Calculated properties

(cyclopentadienyl)tris(dimethylamido)hafnium adsorbed on a full inhibitor layer of (dimethylamino)trimethylsilane (bound by SiMe3(NMe2) + H* → SiC3H9* + C2H7N; 2.8 per nm²), less one molecule per cell, on amorphous SiO2 with 4.1 OH per nm² (1.45 nm² cell) was studied in optB88-vdW//r2SCAN+rVV10 (remark: not checked against measurements; one patch of a glass that a learned potential made; the slab has a lower form), where its molecular adsorption energy (negative if bound) equals -1.03 eV. Within transition-state theory on r2SCAN+rVV10, the reaction HfCl4 → HfCl3* + Cl* at a full inhibitor layer of butylphosphonic acid (bound by BuPO3H2 → PC4H10O3* + ½ H2; 5.7 per nm²), less one molecule per cell, on pristine Ru(0001) (1.57 nm² cell, gas at 10 Pa) (remark: not checked against measurements; from a constrained structure, not a true saddle; the inhibitors move aside, over an unknown barrier; the reference layer relaxed to a lower form; the top may be a constrained point on the way into the layer; with estimated vibrations) is found to have an Arrhenius activation energy for reaction from the adsorbed state (250 °C) of 1.31 eV, a lg(A/s⁻¹) for the forward reaction of the adsorbed reactant, T = 250 °C of 13.0, a log10[k(250 °C)/s⁻¹] for the adsorbed precursor state reacting of 0.4, a log10 of the reverse rate constant in s⁻¹ at 250 °C of -7.3 and a log10 of the reactive sticking coefficient at 250 °C of -13.9. A Zn atom (bonded to 4 O at 1.94 to 2.03 Å) in non-crystalline InGaZnO4 formed by cooling at 270 kelvin per picosecond (defect-free, quenched sample 7) was studied in LAK on r2SCAN geometries (remark: such values missed their lab check; a learned potential made the glass), where its ⁶⁷Zn quadrupolar coupling constant C_Q equals 27.8 MHz.